* La3BiS6 in Cmc21: r2SCAN+rVV10 calculated Eg (direct) 1.90 eV, calculated electronic band gap Eg with SOC included 1.59 eV
* monoclinic UAc2Sr3P6 in C2/m: HSE06 calculated Eg (direct) 1.35 eV, calculated electronic band gap Eg with SOC included 1.15 eV, calculated direct band gap with SOC 1.21 eV
* monoclinic RhLiP2O7 in P2_1: HSE06 calculated Eg (direct) 3.68 eV, calculated electronic band gap Eg with SOC included 3.57 eV
* monoclinic LiCm(CN2)2 in P2_1/m: HSE06 calculated Eg (direct) 4.46 eV, calculated electronic band gap Eg with SOC included 4.18 eV
* monoclinic HfSnP2O8 in C2/m: r2SCAN calculated Eg (direct) 4.32 eV, calculated electronic band gap Eg with SOC included 4.22 eV
* monoclinic C10H10Cl2N2 in C2/c: HSE06 calculated Eg (direct) 2.98 eV, calculated electronic band gap Eg with SOC included 2.95 eV
* hexagonal yttrium hydroxide: HSE06 calculated Eg (direct) 5.55 eV, calculated electronic band gap Eg with SOC included 5.55 eV
* monoclinic C14H12Br2CoO6 in C2/c: HSE06 calculated Eg (direct) 2.88 eV
* monoclinic Cs2S2O3·H2O in C2/m: HSE06 calculated Eg (direct) 5.57 eV, calculated electronic band gap Eg with SOC included 5.52 eV
* monoclinic GaAsO3 in Cm: HSE06 calculated Eg (direct) 5.33 eV, calculated electronic band gap Eg with SOC included 4.38 eV
* monoclinic Cu2Na3O4 in P2_1/c: HSE06 calculated Eg (direct) 1.90 eV
* triclinic C17H15NNiO5S in P-1: HSE06 calculated Eg (direct) 3.47 eV
* trigonal Rb3N2F9 in P321: HSE06 calculated Eg (direct) 6.02 eV, calculated electronic band gap Eg with SOC included 6.02 eV
* tetragonal NbMnSr2O6 in I4/m: r2SCAN+U calculated Eg (direct) 0.86 eV
* Ba(NH3)2Se2 in P-1: HSE06 calculated Eg (direct) 2.74 eV, calculated electronic band gap Eg with SOC included 2.40 eV
* cubic iron mononitride in F-43m: HSE06 calculated Eg (direct) 2.42 eV